First-principles data

At the HSE06+SOC level, positive charge carriers (holes) in W$_3$Se$_2$S$_4$ in P3m1, no. 156 shows a S at carrier concentration 1e+18 cm⁻³ and T = 300 K of 430 μV/K, a S at carrier concentration 1e+19 cm⁻³ and T = 300 K of 232 μV/K, a S at carrier concentration 1e+20 cm⁻³ and T = 300 K of 58 μV/K and a S at carrier concentration 1e+21 cm⁻³ and T = 300 K of 26 μV/K.
At the HSE06+SOC level, electrons in MgHgS2 in P3m1 shows a S at carrier concentration 1e+18 cm⁻³ and T = 300 K of -269 μV/K, a S at carrier concentration 1e+19 cm⁻³ and T = 300 K of -104 μV/K and a S at carrier concentration 1e+20 cm⁻³ and T = 300 K of -27 μV/K.
At the r2SCAN+SOC level, conduction electrons in CuGa$_3$P$_2$Se$_2$ in P-4m2, no. 115 (remark: The undoped crystal's own electrons and holes change the coefficient by 10 μV/K or more up to 10¹⁸ per cm³ at 900 K, and the second set's often at heavier doping and lower temperature too. Those values hang on the gap, and on giving electrons and holes the same relaxation time. r2SCAN usually makes a gap too narrow. HSE06 gives these bands a gap of 1.53 eV) shows a S at carrier concentration 1e+18 cm⁻³ and T = 300 K of -279 μV/K, a S at carrier concentration 1e+19 cm⁻³ and T = 300 K of -154 μV/K and a S at carrier concentration 1e+20 cm⁻³ and T = 300 K of -62 μV/K.
At the r2SCAN+SOC level, positive charge carriers (holes) in Ag$_2$TiF$_6$ (silver hexafluorotitanate) in P-31m, no. 162 (remark: The holes are so heavy that they may hop rather than move in bands, which the calculation assumes) shows a S at carrier concentration 1e+18 cm⁻³ and T = 300 K of 858 μV/K, a S at carrier concentration 1e+19 cm⁻³ and T = 300 K of 660 μV/K, a S at carrier concentration 1e+20 cm⁻³ and T = 300 K of 462 μV/K and a S at carrier concentration 1e+21 cm⁻³ and T = 300 K of 264 μV/K.
At the r2SCAN+SOC level, positive charge carriers (holes) in ordered In$_{0.125}$Ga$_{0.875}$As in F-43m, no. 216 (remark: The undoped crystal's own electrons and holes change the coefficient by 10 μV/K or more up to 10¹⁸ per cm³ at 900 K, and the second set's often at heavier doping and lower temperature too. Those values hang on the gap, and on giving electrons and holes the same relaxation time. r2SCAN usually makes a gap too narrow. HSE06 gives these bands a gap of 1.00 eV) shows a S at carrier concentration 1e+18 cm⁻³ and T = 300 K of 443 μV/K, a S at carrier concentration 1e+19 cm⁻³ and T = 300 K of 251 μV/K, a S at carrier concentration 1e+20 cm⁻³ and T = 300 K of 102 μV/K and a S at carrier concentration 1e+21 cm⁻³ and T = 300 K of 40 μV/K.
According to HSE06+SOC, positive charge carriers (holes) in cubic barium titanate has a S at carrier concentration 1e+18 cm⁻³ and T = 300 K of 741 μV/K, a S at carrier concentration 1e+19 cm⁻³ and T = 300 K of 543 μV/K, a S at carrier concentration 1e+20 cm⁻³ and T = 300 K of 347 μV/K and a S at carrier concentration 1e+21 cm⁻³ and T = 300 K of 163 μV/K.
According to HSE06+SOC, positive charge carriers (holes) in SrV$_2$F$_{12}$ in P-4m2, no. 115 (remark: The holes are so heavy that they may hop rather than move in bands, which the calculation assumes) has a S at carrier concentration 1e+18 cm⁻³ and T = 300 K of 789 μV/K, a S at carrier concentration 1e+19 cm⁻³ and T = 300 K of 591 μV/K, a S at carrier concentration 1e+20 cm⁻³ and T = 300 K of 393 μV/K and a S at carrier concentration 1e+21 cm⁻³ and T = 300 K of 200 μV/K.
At the r2SCAN+SOC level, positive charge carriers (holes) in LiSi (lithium monosilicide) in I4$_1$/a, no. 88 (remark: The undoped crystal's own electrons and holes change the coefficient by 10 μV/K or more up to 10¹⁹ per cm³ at 300 K, up to 10²⁰ at 600 K and up to 10²⁰ at 900 K, and the second set's often at heavier doping and lower temperature too. Those values, of which some even have their sign reversed, hang on the gap, and on giving electrons and holes the same relaxation time. r2SCAN usually makes a gap too narrow. HSE06 gives these bands a gap of 0.23 eV) shows a S at carrier concentration 1e+18 cm⁻³ and T = 300 K of -34 μV/K, a S at carrier concentration 1e+19 cm⁻³ and T = 300 K of 116 μV/K, a S at carrier concentration 1e+20 cm⁻³ and T = 300 K of 112 μV/K and a S at carrier concentration 1e+21 cm⁻³ and T = 300 K of 37 μV/K.
According to r2SCAN+SOC, holes in CdGeAsP in Cc (remark: The undoped crystal's own electrons and holes change the coefficient by 10 μV/K or more up to 10¹⁸ per cm³ at 900 K, and the second set's often at heavier doping and lower temperature too. Those values hang on the gap, and on giving electrons and holes the same relaxation time. r2SCAN usually makes a gap too narrow. HSE06 gives these bands a gap of 1.06 eV) has a S at carrier concentration 1e+18 cm⁻³ and T = 300 K of 342 μV/K, a S at carrier concentration 1e+19 cm⁻³ and T = 300 K of 181 μV/K, a S at carrier concentration 1e+20 cm⁻³ and T = 300 K of 98 μV/K and a S at carrier concentration 1e+21 cm⁻³ and T = 300 K of 45 μV/K.
According to r2SCAN+SOC, positive charge carriers (holes) in ordered Hf$_{0.75}$Ti$_{0.25}$O$_2$ in I-42m, no. 121 has a S at carrier concentration 1e+18 cm⁻³ and T = 300 K of 661 μV/K, a S at carrier concentration 1e+19 cm⁻³ and T = 300 K of 464 μV/K, a S at carrier concentration 1e+20 cm⁻³ and T = 300 K of 276 μV/K and a S at carrier concentration 1e+21 cm⁻³ and T = 300 K of 142 μV/K.
According to r2SCAN+SOC, conduction electrons in Nb$_2$Ir$_2$InSb in I-42d, no. 122 (remark: The undoped crystal's own electrons and holes change the coefficient by 10 μV/K or more up to 10¹⁸ per cm³ at 600 K and up to 10¹⁹ at 900 K, and the second set's often at heavier doping and lower temperature too. Those values hang on the gap, and on giving electrons and holes the same relaxation time. HSE06 gives these bands a gap of 1.00 eV) has a S at carrier concentration 1e+18 cm⁻³ and T = 300 K of -433 μV/K, a S at carrier concentration 1e+19 cm⁻³ and T = 300 K of -248 μV/K, a S at carrier concentration 1e+20 cm⁻³ and T = 300 K of -99 μV/K and a S at carrier concentration 1e+21 cm⁻³ and T = 300 K of -23 μV/K.
At the r2SCAN+SOC level, electrons in rucklidgeite (PbBi2Te4) in R-3m (remark: The undoped crystal's own electrons and holes change the coefficient by 10 μV/K or more up to 10¹⁸ per cm³ at 300 K, up to 10¹⁹ at 600 K and up to 10²⁰ at 900 K, and the second set's often at heavier doping and lower temperature too. Those values, of which some even have their sign reversed, hang on the gap, and on giving electrons and holes the same relaxation time. r2SCAN usually makes a gap too narrow. HSE06 gives these bands a gap of 0.11 eV) shows a S at carrier concentration 1e+18 cm⁻³ and T = 300 K of -72 μV/K, a S at carrier concentration 1e+19 cm⁻³ and T = 300 K of -149 μV/K and a S at carrier concentration 1e+20 cm⁻³ and T = 300 K of -39 μV/K.
At the r2SCAN+SOC level, holes in LaAlWO6 in P312 shows a S at carrier concentration 1e+18 cm⁻³ and T = 300 K of 706 μV/K, a S at carrier concentration 1e+19 cm⁻³ and T = 300 K of 508 μV/K, a S at carrier concentration 1e+20 cm⁻³ and T = 300 K of 315 μV/K and a S at carrier concentration 1e+21 cm⁻³ and T = 300 K of 148 μV/K.
At the r2SCAN+SOC level, positive charge carriers (holes) in RbScCr$_2$O$_8$ in C2/m, no. 12 shows a S at carrier concentration 1e+18 cm⁻³ and T = 300 K of 683 μV/K, a S at carrier concentration 1e+19 cm⁻³ and T = 300 K of 485 μV/K, a S at carrier concentration 1e+20 cm⁻³ and T = 300 K of 289 μV/K and a S at carrier concentration 1e+21 cm⁻³ and T = 300 K of 109 μV/K.
At the r2SCAN+SOC level, conduction electrons in Bi$_6$Ti$_3$TeO$_{18}$ in P1, no. 1 shows a S at carrier concentration 1e+18 cm⁻³ and T = 300 K of -560 μV/K, a S at carrier concentration 1e+19 cm⁻³ and T = 300 K of -362 μV/K, a S at carrier concentration 1e+20 cm⁻³ and T = 300 K of -173 μV/K and a S at carrier concentration 1e+21 cm⁻³ and T = 300 K of -44 μV/K.
At the r2SCAN+SOC level, conduction electrons in Yb$_4$As$_2$O in I4/mmm, no. 139 (remark: The undoped crystal's own electrons and holes change the coefficient by 10 μV/K or more up to 10²⁰ per cm³ at 300 K, up to 10²¹ at 600 K and up to 10²¹ at 900 K, and the second set's often at heavier doping and lower temperature too. Those values hang on the overlap, and on giving electrons and holes the same relaxation time. r2SCAN can close a real gap) shows a S at carrier concentration 1e+18 cm⁻³ and T = 300 K of -104 μV/K, a S at carrier concentration 1e+19 cm⁻³ and T = 300 K of -103 μV/K, a S at carrier concentration 1e+20 cm⁻³ and T = 300 K of -102 μV/K and a S at carrier concentration 1e+21 cm⁻³ and T = 300 K of -71 μV/K.
According to r2SCAN+SOC, conduction electrons in pyrochlore yttrium pyrogermanate in Fd-3m, no. 227 has a S at carrier concentration 1e+18 cm⁻³ and T = 300 K of -356 μV/K, a S at carrier concentration 1e+19 cm⁻³ and T = 300 K of -171 μV/K and a S at carrier concentration 1e+20 cm⁻³ and T = 300 K of -49 μV/K.
At the HSE06+SOC level, holes in Cu2CdSiTe2S2 in C2 shows a S at carrier concentration 1e+18 cm⁻³ and T = 300 K of 402 μV/K, a S at carrier concentration 1e+19 cm⁻³ and T = 300 K of 215 μV/K, a S at carrier concentration 1e+20 cm⁻³ and T = 300 K of 93 μV/K and a S at carrier concentration 1e+21 cm⁻³ and T = 300 K of 71 μV/K.
According to HSE06, holes in CsNdS2 in R-3m has a S at carrier concentration 1e+18 cm⁻³ and T = 300 K of 578 μV/K, a S at carrier concentration 1e+19 cm⁻³ and T = 300 K of 382 μV/K, a S at carrier concentration 1e+20 cm⁻³ and T = 300 K of 197 μV/K and a S at carrier concentration 1e+21 cm⁻³ and T = 300 K of 90 μV/K.
According to HSE06+SOC, electrons in YCu2InO4 in P-3m1 has a S at carrier concentration 1e+18 cm⁻³ and T = 300 K of -428 μV/K, a S at carrier concentration 1e+19 cm⁻³ and T = 300 K of -237 μV/K and a S at carrier concentration 1e+20 cm⁻³ and T = 300 K of -84 μV/K.
At the HSE06+SOC level, conduction electrons in Y$_2$GeNbN$_5$ in Cmc2$_1$, no. 36 shows a S at carrier concentration 1e+18 cm⁻³ and T = 300 K of -419 μV/K, a S at carrier concentration 1e+19 cm⁻³ and T = 300 K of -228 μV/K, a S at carrier concentration 1e+20 cm⁻³ and T = 300 K of -79 μV/K and a S at carrier concentration 1e+21 cm⁻³ and T = 300 K of -17 μV/K.
According to r2SCAN+SOC, electrons in CsAg3Se2 in C2/m (remark: The undoped crystal's own electrons and holes change the coefficient by 10 μV/K or more up to 10¹⁸ per cm³ at 600 K and up to 10¹⁹ at 900 K, and the second set's often at heavier doping and lower temperature too. Those values hang on the gap, and on giving electrons and holes the same relaxation time. r2SCAN usually makes a gap too narrow. HSE06 gives these bands a gap of 0.94 eV) has a S at carrier concentration 1e+18 cm⁻³ and T = 300 K of -289 μV/K, a S at carrier concentration 1e+19 cm⁻³ and T = 300 K of -121 μV/K and a S at carrier concentration 1e+20 cm⁻³ and T = 300 K of -38 μV/K.
According to HSE06+SOC, positive charge carriers (holes) in AgIn$_3$P$_2$Se$_2$ in P-4m2, no. 115 has a S at carrier concentration 1e+18 cm⁻³ and T = 300 K of 498 μV/K, a S at carrier concentration 1e+19 cm⁻³ and T = 300 K of 312 μV/K, a S at carrier concentration 1e+20 cm⁻³ and T = 300 K of 159 μV/K and a S at carrier concentration 1e+21 cm⁻³ and T = 300 K of 60 μV/K.
According to r2SCAN+SOC, conduction electrons in Cs$_3$SiF$_7$ in P4/mbm, no. 127 has a S at carrier concentration 1e+18 cm⁻³ and T = 300 K of -391 μV/K, a S at carrier concentration 1e+19 cm⁻³ and T = 300 K of -201 μV/K and a S at carrier concentration 1e+20 cm⁻³ and T = 300 K of -62 μV/K.
At the r2SCAN+SOC level, conduction electrons in tetragonal copper(I) sulfide (remark: The undoped crystal's own electrons and holes change the coefficient by 10 μV/K or more up to 10¹⁸ per cm³ at 900 K, and the second set's often at heavier doping and lower temperature too. Those values hang on the gap, and on giving electrons and holes the same relaxation time. r2SCAN usually makes a gap too narrow. HSE06 gives these bands a gap of 1.73 eV) shows a S at carrier concentration 1e+18 cm⁻³ and T = 300 K of -333 μV/K, a S at carrier concentration 1e+19 cm⁻³ and T = 300 K of -152 μV/K and a S at carrier concentration 1e+20 cm⁻³ and T = 300 K of -50 μV/K.
According to r2SCAN+SOC, electrons in In4Te3 in Pnnm (remark: The undoped crystal's own electrons and holes change the coefficient by 10 μV/K or more up to 10¹⁸ per cm³ at 600 K and up to 10¹⁹ at 900 K, and the second set's often at heavier doping and lower temperature too. Those values hang on the gap, and on giving electrons and holes the same relaxation time. r2SCAN usually makes a gap too narrow. HSE06 gives these bands a gap of 0.44 eV) has a S at carrier concentration 1e+18 cm⁻³ and T = 300 K of -298 μV/K, a S at carrier concentration 1e+19 cm⁻³ and T = 300 K of -137 μV/K, a S at carrier concentration 1e+20 cm⁻³ and T = 300 K of -98 μV/K and a S at carrier concentration 1e+21 cm⁻³ and T = 300 K of -30 μV/K.
According to r2SCAN+SOC, electrons in BaSeO3 in P21/m has a S at carrier concentration 1e+18 cm⁻³ and T = 300 K of -597 μV/K, a S at carrier concentration 1e+19 cm⁻³ and T = 300 K of -400 μV/K, a S at carrier concentration 1e+20 cm⁻³ and T = 300 K of -215 μV/K and a S at carrier concentration 1e+21 cm⁻³ and T = 300 K of -84 μV/K.
According to r2SCAN+SOC, conduction electrons in perovskite sodium magnesium hydride has a S at carrier concentration 1e+18 cm⁻³ and T = 300 K of -434 μV/K, a S at carrier concentration 1e+19 cm⁻³ and T = 300 K of -250 μV/K, a S at carrier concentration 1e+20 cm⁻³ and T = 300 K of -114 μV/K and a S at carrier concentration 1e+21 cm⁻³ and T = 300 K of -60 μV/K.
According to r2SCAN+SOC, positive charge carriers (holes) in La$_4$Ga$_2$O$_9$ cuspidine (remark: The holes are so heavy that they may hop rather than move in bands, which the calculation assumes) has a S at carrier concentration 1e+18 cm⁻³ and T = 300 K of 763 μV/K, a S at carrier concentration 1e+19 cm⁻³ and T = 300 K of 565 μV/K, a S at carrier concentration 1e+20 cm⁻³ and T = 300 K of 367 μV/K and a S at carrier concentration 1e+21 cm⁻³ and T = 300 K of 174 μV/K.
At the HSE06+SOC level, positive charge carriers (holes) in ordered Cd$_{0.5}$Zn$_{0.5}$S in Pmc2$_1$, no. 26 shows a S at carrier concentration 1e+18 cm⁻³ and T = 300 K of 497 μV/K, a S at carrier concentration 1e+19 cm⁻³ and T = 300 K of 305 μV/K, a S at carrier concentration 1e+20 cm⁻³ and T = 300 K of 149 μV/K and a S at carrier concentration 1e+21 cm⁻³ and T = 300 K of 65 μV/K.
At the HSE06+SOC level, conduction electrons in LiGaCl$_4$ (lithium tetrachlorogallate) in P2$_1$/c, no. 14 shows a S at carrier concentration 1e+18 cm⁻³ and T = 300 K of -434 μV/K, a S at carrier concentration 1e+19 cm⁻³ and T = 300 K of -241 μV/K, a S at carrier concentration 1e+20 cm⁻³ and T = 300 K of -86 μV/K and a S at carrier concentration 1e+21 cm⁻³ and T = 300 K of -21 μV/K.
At the r2SCAN+SOC level, holes in CaP2 in P21/c (remark: The undoped crystal's own electrons and holes change the coefficient by 10 μV/K or more up to 10¹⁸ per cm³ at 900 K, and the second set's often at heavier doping and lower temperature too. Those values hang on the gap, and on giving electrons and holes the same relaxation time. r2SCAN usually makes a gap too narrow. HSE06 gives these bands a gap of 1.52 eV) shows a S at carrier concentration 1e+18 cm⁻³ and T = 300 K of 479 μV/K, a S at carrier concentration 1e+19 cm⁻³ and T = 300 K of 284 μV/K, a S at carrier concentration 1e+20 cm⁻³ and T = 300 K of 110 μV/K and a S at carrier concentration 1e+21 cm⁻³ and T = 300 K of 33 μV/K.